Calculated properties

Q: What does RPBE ΔSCF on r²SCAN+rVV10 geometries give for a surface Ru atom (bonded to 9 Ru, and to 2 C of the adsorbate; level with the adsorbate-free surface's top heavy atom; one of 2 alike) beside the adsorbed product of the step RuCp2 → C10H9Ru* + H* (RuCp2 dissociates at a C-H bond of a ring) on bare Ru(0001) slab (coverage 0.99 × 10¹⁴ cm⁻²) (remark: its lab check passed, but had no case like this; the product may have lower forms)?
A: The Ru 3d5/2 core-level binding energy (CLBE, Fermi-level reference, aligned to one measured peak) is 279.75 eV and the Ru 3d5/2 BE shift from the substrate signal is -0.25 eV.

Q: What does RPBE ΔSCF on r²SCAN+rVV10 geometries give for a surface Ru atom (bonded to H, 6 Al and 4 Ru; level with the adsorbate-free surface's top heavy atom; one of 2 alike) beside reacted SiH4 (split into SiH2 (on Ru) and 2 × H (on Ru)) on bare RuAl(110) (coverage 1.00 per nm²) (remark: its lab check passed, but had no case like this; its calibration, in a metal, may not carry over; other products may be lower)?
A: The Ru 3d5/2 core-level binding energy (CLBE, Fermi-level reference, aligned to one measured peak) is 278.69 eV.